Simulation summary

- the gas-phase dissociation nBuSH → CH3CH2CH2CH2S + H, parent molecule: 1-butanethiol: CCSD(T)//ωB97X-D3(BJ) (remark: not checked against measurements) bond dissociation energy at 0 K 3.67 eV
- unimolecular gas-phase decomposition of IrBr(CO) to IrBr + CO: PBE0-D3(BJ)//ωB97X-D3(BJ) (remark: not checked against measurements) bond dissociation energy at 0 K 2.78 eV
- gas-phase bond fission of BHBr2 yielding BHBr + Br: PBE0-D3(BJ)//ωB97X-D3(BJ) (remark: not checked against measurements) bond dissociation energy at 0 K 4.38 eV
- gas-phase bond fission of MoFCl4 yielding MoFCl3 + Cl: ωB97M-V//ωB97X-D3(BJ) (remark: not checked against measurements) bond dissociation energy at 0 K 1.93 eV
- gas-phase bond fission of AlCl2(PH3) yielding AlCl(PH3) + Cl: r2SCAN-D4//ωB97X-D3(BJ) (remark: not checked against measurements) bond dissociation energy at 0 K 3.79 eV
- gas-phase bond fission of LaOBr yielding LaBr + O: r2SCAN-D4//ωB97X-D3(BJ) (remark: not checked against measurements; a ground state's spin is unsure) bond dissociation energy at 0 K 7.68 eV
- gas-phase bond fission of SbOCl2 yielding SbOCl + Cl: PBE0-D3(BJ)//ωB97X-D3(BJ) (remark: not checked against measurements) bond dissociation energy at 0 K 1.91 eV
- gas-phase dissociation GeHEt → GeEt + H: PBE0-D3(BJ)//ωB97X-D3(BJ) (remark: not checked against measurements) bond dissociation energy at 0 K 2.80 eV
- gas-phase dissociation RuCp(CO) → Ru(CO) + Cp: CCSD(T)//ωB97X-D3(BJ) (remark: not checked against measurements; some of this molecule's thresholds have a large triples correction) bond dissociation energy at 0 K 3.83 eV
- the gas-phase dissociation AsH(NH2) → As(NH2) + H: PBE0-D3(BJ)//ωB97X-D3(BJ) (remark: not checked against measurements; a ground state's spin is unsure) bond dissociation energy at 0 K 2.83 eV
- gas-phase dissociation BMe2(NHMe) → BMe(NHMe) + CH3: B2GP-PLYP-D3(BJ)//ωB97X-D3(BJ) (remark: not checked against measurements) bond dissociation energy at 0 K 4.28 eV
- the gas-phase dissociation WClBr → WCl + Br: r2SCAN-D4//ωB97X-D3(BJ) (remark: not checked against measurements; a ground state's spin is unsure) bond dissociation energy at 0 K 3.95 eV